First-principles data

| Crystal | Symmetry | System | Method | Remark | Result |
|---|---|---|---|---|---|
| (0001)-oriented crystalline SiO2 (α-quartz) with 9.7 geminal surface hydroxyls per nm² | - | F atom (bonded to Ti; accepting an H bond from O; one of 4 alike) of intact adsorbed TiF4, coverage = 0.70/nm2 | PBEsol ΔSCF on r2SCAN+rVV10 geometries | not checked against measurements | ΔBE(F 1s) vs. F bonded to Ti in TiF4(g) -2.59 eV |
| hafnium zirconium oxide (HfZrO4) | No. 7 | Ti_Hf–C_O center, polar o-phase, (001) planes stacked Hf/Zr/Hf/Zr, q = -2, O site with 2 × d(Hf–O) of 2.12–2.24 Å and 2 × d(Zr–O) of 2.15–2.26 Å | DFT (r2SCAN) | such values missed their lab check | initial-state O 1s core-level binding-energy shift relative to the perfect crystal (single atom 2.3 Å from the defect center, lower value of the 2 inequivalent sites at that distance) -0.51 eV; mean O 1s BE shift vs. defect-free bulk in the initial-state approximation (2 atoms 2.3 Å from the defect centre, higher-valued of 2 groups at this distance) -0.30 eV; initial-state chemical shift of the oxygen 1s binding energy for one atom 2.5 Å from the centre of the defect, referenced to the perfect lattice -0.33 eV; initial-state chemical shift of the oxygen 1s binding energy for one atom 2.7 Å from the centre of the defect, referenced to the perfect lattice -0.42 eV; initial-state chemical shift of the oxygen 1s binding energy for one atom 3.0 Å from the centre of the defect, referenced to the perfect lattice -0.37 eV; initial-state O 1s core-level binding-energy shift relative to the perfect crystal (single atom 3.3 Å from the defect center, lower value of the 2 inequivalent sites at that distance) -0.56 eV |
| zinc-blende ZnS | - | vanadium on the Zn site, most stable geometry for each charge state | hybrid DFT (HSE06) | not checked against measurements | donor level (1+/0) above E_v 1.79 eV; rate of change with pressure of E_T − E_V for the (+1/0) level -1 meV/GPa; pressure coefficient of the (+1/0) transition level relative to the conduction band, as depth below the CBM 64 meV/GPa |
| bare Mo(110) | - | C atom (in C10H9Ni; bonded to H and 2 C, and to Mo of the surface; one of 3 alike) of reacted NiCp2 (split into C10H9Ni (on Mo) and H (on Mo)), coverage 0.89 per nm² | PBEsol ΔSCF on r2SCAN+rVV10 geometries | not checked against measurements; other products may be lower | C 1s BE shift from C with 4 bonded H neighbors in CH4 vapor (WF of the adsorbate-free surface added) -2.11 eV |
| BH2F* → BHF* + H* on Rh(100) | - | - | RPBE//rev-vdW-DF2 | not checked against measurements | reaction energy with each species adsorbed separately -0.96 eV |
| Nb3Al | Pm-3n | free-standing 0.86 nm diameter [110] nanowire, 24 atoms per repeat, as Al6Nb18, 300 K, current along the wire | DFT (r2SCAN) | not checked against measurements; magnetic here, unlike the bulk, perhaps spuriously; functionals differ widely on its moments | ballistic conductance G_b with E_F shifted by -0.2 eV 1.79 G₀; ballistic conductance G_b with E_F shifted by -0.1 eV 1.27 G₀; ballistic conductance G_b with E_F shifted by +0.1 eV 1.22 G₀; ballistic conductance G_b with E_F shifted by +0.2 eV 1.37 G₀ |
| polar o-phase (Pca21) HfO2 (010) film with 6 layers of metal ions and vacuum on both sides | - | polar along c, both faces bare | HSE06 on r2SCAN+rVV10 geometries | not checked against measurements; it may have no barrier to the lower form; only metastable | surface energy γ (mean of both faces) 1.93 J m⁻²; energy with respect to the bulk monoclinic (P21/c) phase 600.4 meV per cation; magnitude of the vacuum potential step across the slab 0.00 eV |
| sublimation Ga2(C9H14N2)2(Me)2(s) → Ga2(C9H14N2)2(Me)2(g) (C9H14N2 has SMILES CC(C)(C)[N-]Cc1ccc[n-]1) | - | hypothetical molecular crystal isostructural with its aluminum counterpart, space group C2/c, 4 formula units per primitive cell | r2SCAN+rVV10//rev-vdW-DF2 | the same calculation in rev-vdW-DF2 missed its lab check on differences between like compounds | E_sub (no ZPE or thermal corrections) 162.5 kJ/mol; heat of sublimation at 298 K (approximated as static energy − 2RT) 157.5 kJ/mol |
| InGaZnO4 (R3m) with Pb on 25% of the In sites (3.1×10²¹ cm⁻³) | - | crystal with Ga and Zn in separate layers, periodic array of neutral dopants, at the undoped r2SCAN lattice, no spin-orbit coupling | DFT (r2SCAN) | not checked against measurements; its carriers are neither clearly free nor bound | mean energy of the Pb s level in the conduction band (above the valence band edge) 1.86 eV; bottom of the Pb s level in the conduction band (above the valence band edge) 1.13 eV; top of the Pb s level in the conduction band (above the valence band edge) 2.14 eV; filling of the Pb s level in the conduction band 47 %; share on Pb of the Pb s level in the conduction band 35 % |
| amorphous Ga-Zn oxide (Ga:Zn = 2:1) | - | O atom (of a hydroxyl; neighbours Ga at 1.90 Å (which has 4 O), Zn at 1.98 Å (4 O), Zn at 2.46 Å (3 O); H at 0.987 Å; 0.99 Å from the defect) at interstitial H (charge -1; as a hydroxyl; nearest metals Ga at 2.4 Å, Zn at 2.5 Å, Zn at 2.6 Å, Zn at 2.6 Å and Ga at 2.7 Å) | HSE06 ΔSCF on r2SCAN geometries | a learned potential made the glass; metals trap two of the electrons; includes a lasting rearrangement of the glass; without the cell's charged background, about 0.2 eV higher per unit of positive charge | O 1s XPS binding energy shift vs. the mean over O atoms in the defect-free film 1.35 eV |
| bare InP(110) | - | O atom (in H2O; bonded to 2 H, and to In of the surface; donating an H bond to O) of reacted H2O2 (split into O (on P) and H2O (on In)), coverage 0.68 per nm² | HSE06 ΔSCF on r2SCAN+rVV10 geometries | its lab check passed, but had no case like this; other products may be lower | O 1s binding energy (referenced to the vacuum level of the adsorbate-free surface, calibrated to one measured line) 537.52 eV |
| MFM capacitor at V = 0 (film: Pca21 HfO2 (001), both electrodes: Mo (110)) | - | 8 cation planes thick, bcc Mo strained to fit the film, abrupt single-domain model, polarization counted from cubic fluorite, with 1/2 N added for each outermost cation at its top interface, polarized away from the top interface, at the interface that the polarization points away from | r2SCAN+rVV10 | not checked against measurements | number of contacts per unit area between film Hf and electrode Mo atoms 24.2 per nm²; shortest Hf(film)–Mo(electrode) distance 2.96 Å; mean contact distance between the film's hafnium and the electrode's molybdenum atoms 3.51 Å |
| amorphous InGaZnO_x (In/Ga/Zn molar ratio 1/3/6) | - | O atom (neighbours Ga at 1.93 Å (which has 4 O), Zn at 1.97 Å (4 O), Zn at 1.99 Å (3 O), In at 2.16 Å (5 O); 2.54 Å from the defect) at an O vacancy (charge +2; the missing O was bonded to 1 Ga and 3 Zn; nearest metals Zn at 2.0 Å, Zn at 2.5 Å, Zn at 2.8 Å, Zn at 2.8 Å and Ga at 3.0 Å) | DFT (r2SCAN) | not checked against measurements; a learned potential made the glass; includes a lasting rearrangement of the glass; without the cell's charged background, about 0.2 eV higher per unit of positive charge; with the core hole its sign may differ | initial-state oxygen 1s core-electron binding energy minus its mean value in the film without defects 1.20 eV; O 1s binding energy shift without final-state effects, relative to the same atom in the absence of the defect 0.52 eV |
| diamond (C) | - | point defect Mg_C, M_tot = 3 μ_B at q = +1, M_tot = 2 μ_B at q = 0 | r2SCAN + one-dimensional multiphonon theory with HSE06 coupling | the carrier changes its orbital on the way; other routes probably dominate; such values missed their lab check badly, and real capture can be far faster | hole trapping cross-section at 300 K, direct multiphonon mechanism, trap charge 0 before capture 1.2e-19 cm² |
| HfO2 in the non-polar Pbcn orthorhombic phase with Mg at 3.12% of the cation sites and O vacancies at 1.56% (charge-compensating) plus 1.56% (uncompensated) of the O sites | - | zero stress, one Hf31MgO62 special quasirandom structure (SQS) | DFT (PBEsol) | not checked against measurements | pseudocubic lattice parameter, shortest axis 4.911 Å; intermediate-length cell edge in the pseudocubic setting 5.191 Å; longest pseudocubic lattice constant 5.687 Å |
| reaction Ru(MeCp)2* + O* → Ru(MeCp)* + cyclo[C(CH3)(O)CHCHCHCH]* on Ru(0001) precovered with 7.5 O per nm² | - | surface cell area 1.59 nm² | rev-vdW-DF2 | this method missed its lab check on clean surfaces' barriers; only an estimate, as no saddle converged | activation energy relative to the separately adsorbed reactants 2.31 eV |